Simulation summary

Calculations on hexagonal Mg₁₅Ag (P-6m2) with r²SCAN yield an average Bader charge of Ag of -2.98 e.

With r²SCAN, we obtain for tetragonal LaYRh₄Si₄ (P4/mmm) a bulk modulus B0 of 142 GPa.

With r2SCAN + spin-orbit coupling, we obtain for orthorhombic AcIBr₂ (Cmcm) a hole-band spin splitting of 0.00 meV, a spin-splitting parameter α of the valence band of 0.00 eV Å, a conduction-band spin splitting of 0.00 meV and a spin-splitting parameter α of the conduction band of 0.00 eV Å.

With r²SCAN, we obtain for Hf3CoNi2 (P4/mmm) a partial DOS of Hf 5d states at EF per eV and Hf atom of 0.69, a partial DOS of Co 3d states at EF per eV and Co atom of 0.19 and a partial DOS of Ni 3d states at EF per eV and Ni atom of 0.46.

Calculations on cubic La₆CBi₂ (Fm-3m) with r2SCAN+rVV10 yield a dNN(La–C) of 2.53 Å and a dNN(La–Bi) of 3.62 Å.

Calculations on monoclinic LiTl₃Pu₂S₆ (C2/m) with r2SCAN+rVV10 yield an electron occupation of the 3p subshell per sulfur atom of 4.5 and a centroid of the occupied S 3p PDOS (E_VBM = 0) of -2.11 eV.

Calculations on orthorhombic Ba₂PdS₃ (Immm) with HSE06 + spin-orbit coupling yield a smallest principal electron effective mass of 0.092 m_0, a me* (heaviest direction) of 2.0 m_0, a me* (DOS) of 0.46 m_0, a conduction-band effective DOS at 300 K of 7.9e+18 cm⁻³, an effective mass (holes) of 1.9 m_0 and a mh* in the lightest direction of 0.94 m_0.

With r²SCAN, we obtain for triclinic AuInSn (P-1) an electron occupation of the 5d subshell per gold atom of 9.6, a normalized first moment of the occupied Au 5d projected density of states about EF of -5.28 eV, an electron occupation of the 5s subshell per indium atom of 1.4, a normalized first moment of the occupied In 5s projected density of states about EF of -4.88 eV, an electron occupation of the 5p subshell per indium atom of 1.9 and a normalized first moment of the occupied In 5p projected density of states about EF of -3.91 eV.